When Al on Ga's site next to Cd on Ga's site in wurtzite GaN in P63mc (charge 0, spin 1/2, about Cs symmetry, nucleus: Ga with 4 N at 1.94 to 1.95 Å, 3.52 Å from the atom with the most spin) is calculated with HSE06 hybrid DFT (remark: the isotropic part lacks core polarization), the A_iso(⁶⁹Ga) is -14.6 MHz and the Ga-69 dipolar hyperfine constant A_dip (A∥ = A_iso + 2A_dip) is 0.40 MHz. We ran r2SCAN on HSE06 geometries on a Be-for-Ga substitution in β-gallium sesquioxide in #12 (charge 0, spin 1/2, on the Ga site with 4 O at a mean 1.84 Å, about Cs symmetry, nucleus: Ga with 4 O at 1.82 to 1.86 Å, 3.24 Å from the atom with the most spin) (remark: the isotropic part lacks core polarization; in a test radical the isotropic part was over 25% off the all-electron value) and found that its A_iso(⁶⁹Ga) is -2.32 MHz and its Ga-69 dipolar hyperfine constant A_dip (A∥ = A_iso + 2A_dip) is 0.48 MHz.